Computed values

| compound | symmetry | system | measured | functional | remark | top zone-centre optical mode [1/cm] |
|---|---|---|---|---|---|---|
| CaF2-type nickel disilicide | - | biaxially strained by +1.5% in the (001) plane, cell otherwise fixed | - | PBE | without LO-TO splitting | 303 |
| WPt | P4/mmm | - | - | PBE | without LO-TO splitting | 159 |
| WC-type molybdenum mononitride | P-6m2 | biaxially strained by -3% in the (10-10) plane, cell otherwise fixed | - | SevenNet-0 (machine-learned potential) | without LO-TO splitting | 464 |
| titanium dioxide | P3_221 | -1.6% isotropic strain within the (0001) plane | unstrained TiO2 (rutile, P42/mnm): highest zone-centre phonon 826 cm⁻¹ (Raman-active B2g mode) | Buckingham (force field) | without LO-TO splitting | 932 |
| SnBiSbTe4 | R3m | - | - | LDA | without LO-TO splitting | 160 |
| ordered Mg0.5Zn0.5O | P3m1 | - | - | PBE | without LO-TO splitting | 516 |
| MoCd6 | Fm-3m | - | - | MACE-MPA-0 (machine-learned potential) | without LO-TO splitting | 172 |
| Ir2GaPb | P-6m2 | - | - | PET-OMAD-S (machine-learned potential) | without LO-TO splitting | 183 |